Within r2SCAN+rVV10, the removal of one surface atom as SiF(g) on Si(110), with one H on each top Si atom, after replacing 0.8 H per nm² by F (1.25 nm² cell) (remark: not checked against measurements; an upper bound) is found to have a removal energy (at the easiest site found, with any ligands taken from the surface) of 5.61 eV. The removal of one surface atom as SiCl4(g) on rearranged form of amorphous SiO2 with free OH, after adsorbing 4.1 HCl per nm² (1.45 nm² cell) was studied in HSE06//r2SCAN+rVV10 (remark: not checked against measurements; a rebuilt layer, which a real surface needn't reach; an upper bound; one patch of a glass that a learned potential made), where its removal energy (at the easiest site found, with any ligands taken from the surface) equals 5.42 eV. The removal of one surface atom as InF3(g) on restructured amorphous InGaZnO$_4$ surface bearing OH groups following uptake of 3.4 HF per nm² (periodic surface cell, 1.16 nm² in area) was studied in RPBE//r2SCAN+rVV10 (remark: not checked against measurements; a rebuilt layer, which a real surface needn't reach; an upper bound; one patch of a glass that a learned potential made), where its removal energy (at the easiest site found, with any ligands taken from the surface) equals 2.15 eV. Within r2SCAN+rVV10, the removal of one surface atom as ZrCl4(g) on initially clean monoclinic ZrO$_2$($\bar{1}$11) with 3.0 O per nm² each replaced by 2 Cl (periodic surface cell, 1.33 nm² in area) (remark: not checked against measurements; an upper bound) is found to have a removal energy (at the easiest site found, with any ligands taken from the surface) of 6.08 eV.